formula & space group & case & measured & functional & remark & result \\
\hline
cubic barium disilicide & - & - & - & r2SCAN & - & one-dimensional rms displacement of Ba atoms at 0 K 0.040 Å; one-dimensional rms displacement of Si atoms at 0 K 0.053 Å \\
YCu$_2$ScO$_2$Se$_2$ & P4mm & - & - & r2SCAN & - & electron-polaron mass m$_{pol}$ 3.1 m₀ \\
titanium(III) oxychloride (TiOCl) & Pmmn & - & formation enthalpy = -761.5 kJ/mol (FeOCl type, 298 K) & r²SCAN0 & - & heat of formation -2.9 eV atom⁻¹ \\
SrCa$_2$O$_3$ & P$\bar{3}$m1 & N atom occupying an O lattice site, site multiplicity 1, Wyckoff letter b, coordinates 0, 0, 0.5 & - & r²SCAN with HSE06 band edges & - & number of unpaired electrons in the 0 charge state 1; number of unpaired electrons in the -1 charge state 0.00 \\
Rb$_2$LiNpS$_4$ & P2/m & - & - & r²SCAN+rVV10 shifted to the HSE06 gap & - & α at 589 nm (direct transitions only) 18 per μm \\
Sr$_2$AuZn$_4$Al$_3$ & P$\bar{4}$m2 & - & - & r2SCAN & - & EFG V$_{zz}$ (Au) 13.3 ×10²¹ V/m²; EFG asymmetry parameter η at the Au site 0.00 \\
Ba$_8$SbP$_4$ & C2/m & - & - & r²SCAN+rVV10 & - & plasma frequency 0.71 eV; Fermi velocity v$_F$ (rms) 2.38 ×10⁵ m/s; ρ$_{0λ}$ product 245 ×10⁻¹⁶ Ω m²; ω$_p$,min 0.16 eV; maximum plasma frequency 1.18 eV; ρλ product along the best axis 91.5 ×10⁻¹⁶ Ω m² \\
V$_4$CrPt$_5$ & P4/mmm & - & - & r²SCAN + SOC & - & Cr orbital moment for magnetization along the c axis 0.002 μB \\
Ba$_5$Pt$_2$O$_9$ & P321 & Ba interstitial, at the chemical potential limit most favorable to the defect & - & r²SCAN with HSE06 band edges & further charges may be stable & E$_{form}$ (E$_F$ at midgap) 5.27 eV \\
La3Ge2 & P4/mbm & - & - & r2SCAN & - & plasma frequency 1.54 eV; Fermi velocity v$_F$ (rms) 2.30 ×10⁵ m/s; ρ$_{0λ}$ product 52.6 ×10⁻¹⁶ Ω m²; ω$_p$,min 1.53 eV; maximum plasma frequency 1.56 eV; ρλ product along the best axis 49.2 ×10⁻¹⁶ Ω m² \\
Ba$_4$Pd$_3$Au & Pmm2 & 197Au Mössbauer parameters & - & r2SCAN & - & electric quadrupole splitting at the gold nucleus 2.15 mm/s; EFG V$_{zz}$ (Au) 20.0 ×10²¹ V/m²; EFG asymmetry parameter η at the Au site 0.29 \\
Ga4Sb3As & I-42m & As vacancy & - & DD-RSH-CAM & - & (+1/−1) thermodynamic transition level above the valence band edge 0.33 eV; (+1/−1) thermodynamic transition level below the conduction band edge 0.61 eV \\
BiAsS$_3$ & Pnma & - & - & HSE06 + SOC & - & intrinsic Seebeck coefficient at 600 K with DOS scattering -1006 μV/K \\
YSbOSe$_2$ & P4/nmm & - & - & r²SCAN+rVV10 & - & luminous transmittance T$_{lum}$ for a 10 nm thin film 46 % \\
PtAu$_3$ & R$\bar{3}$m & - & - & r2SCAN & - & energy width ΔE of the hyperbolic window 0.00 eV \\
Ca$_2$AuZn$_4$Si$_3$ & P$\bar{4}$m2 & 197Au Mössbauer parameters & - & r2SCAN & - & electric quadrupole splitting at the gold nucleus -1.54 mm/s; EFG V$_{zz}$ (Au) -14.5 ×10²¹ V/m²; EFG asymmetry parameter η at the Au site 0.00 \\
AuSb$_2$Se & Pmmm & - & - & r2SCAN & - & EFG V$_{zz}$ (Au) 11.1 ×10²¹ V/m²; EFG asymmetry parameter η at the Au site 0.23; absolute value of the nuclear quadrupole coupling constant of gold 147 MHz; highest Au NQR frequency 74.1 MHz \\
copper aluminum telluride (CuAlTe$_2$) & I$\bar{4}$2d & lattice parameters and atomic positions from r2SCAN+rVV10 & band gap = 2.06 eV (chalcopyrite, 300 K) & G₀W₀@HSE06 & - & calculated smallest direct gap 2.68 eV \\
Ca$_2$ZrTiSi$_2$O$_{10}$ & P$\bar{1}$ & Mn atom occupying a Zr lattice site, at the chemical potential limit most favorable to the defect & - & r²SCAN with HSE06 band edges & further charges may be stable & E$_{form}$ (E$_F$ at midgap) 0.54 eV \\
SrFeCuAs$_2$ & I$\bar{4}$m2 & - & - & r²SCAN + SOC & - & magnetocrystalline anisotropy K 0.041 MJ/m³; MCA energy 0.025 meV per magnetic atom \\
Ba$_2$MgBiSb & Cmc2$_1$ & - & - & r²SCAN + SOC & The undoped crystal's own electrons and holes change the coefficient by 10 μV/K or more up to 10¹⁸ per cm³ at 900 K, and the second set's often at heavier doping and lower temperature too. Those values hang on the gap, and on giving electrons and holes the same relaxation time. r2SCAN usually makes a gap too narrow. HSE06 gives these bands a gap of 0.82 eV & intrinsic Seebeck coefficient along the c axis at 300 K -322 μV/K \\
FrAuNpSe$_3$ & Cmcm & - & - & r²SCAN+rVV10 & - & average Fr Bader charge 0.81 e; average Au Bader charge -0.16 e; average Np Bader charge 1.88 e; average Se Bader charge -0.84 e \\
Ni2Pt & C2/m & - & - & r²SCAN + SOC & - & μ$_{orb}$ of Pt (spins ∥ [1 0 −0.60]) 0.104 μB; μ$_{orb}$ of Pt (spins ∥ [0.39 0 1]) 0.117 μB \\
Na$_2$MnI$_5$ & Cm & - & - & r2SCAN & - & Curie–Weiss temperature 14 K \\